{"formula": "Sn2HfTiO6", "sg": "I4mm", "xc": "HSEsol", "computed E_g^dir [eV]": 3.067}
{"formula": "KLaAu4O8", "sg": "I-4, tetragonal", "xc": "HSE06@PBE", "computed E_g^dir [eV]": 3.260}
{"formula": "Ge15Si", "sg": "Pm", "case": "-4.5% uniaxial strain along [010]", "xc": "HSEsol", "computed E_g^dir [eV]": 0.477}
{"formula": "Bi4O4Cl3Br", "sg": "Amm2", "case": "+3% biaxial strain in the (001) plane", "xc": "r2SCAN+D4", "computed E_g^dir [eV]": 2.740}
{"formula": "PbTiN2", "sg": "P3m1, trigonal", "xc": "PBE+D3(BJ)", "computed E_g^dir [eV]": 0.484}
{"formula": "PbSn4Te5", "sg": "I4/mmm, tetragonal", "case": "+3% equibiaxial strain in (100)", "xc": "HSEsol", "computed E_g^dir [eV]": 0.348}
{"formula": "MgVAsO6", "sg": "Cm, monoclinic", "case": "+1.5% uniaxial deformation along [001]", "xc": "mBJ", "computed E_g^dir [eV]": 2.934}
{"formula": "ZnGeCSe", "sg": "I212121, orthorhombic", "xc": "SCAN", "computed E_g^dir [eV]": 1.023}